r²SCAN+rVV10 run on Zr3GeO8 in I-42m, +0.75% shear strain between [001] and [110] finished: calculated Eg (direct) = 4.756 eV
LDA run on ordered In0.5Al0.5P0.25Sb0.75 in Pmm2, #25 finished: formation energy per atom = -0.18 eV per atom
r²SCAN run on Ba3InN3 in P6_3/m, #176 finished: calculated density = 5.596 g/cm3, mean nearest-neighbor separation = 2.385 Å, lattice parameter a = 8.162 Å, cell length c = 5.851 Å, average nearest-neighbor distance at the 3-coordinate In site = 2.121 Å
AM05 run on Cs2PdBr3Cl in Amm2, #38 finished: formation energy per atom = -1.47 eV per atom
HSE03 run on HfCuZn in P-6m2, #187 finished: calculated bandgap energy = 0.00 eV
HSE06 run on NiIr2 in P-3m1, #164 (remark: doubtful: it includes the strain energy of another functional's geometry) finished: formation energy per atom = 0.05 eV per atom
LDA run on Cd2SnPbPSb3 in P1 finished: density of states within about 0.4 eV of the Fermi energy = 0.153 states/eV per atom
Stillinger-Weber (force field) run on ordered ZnSe0.25Te0.75 in Amm2, #38 finished: average volume per atom = 26.9 Å3/atom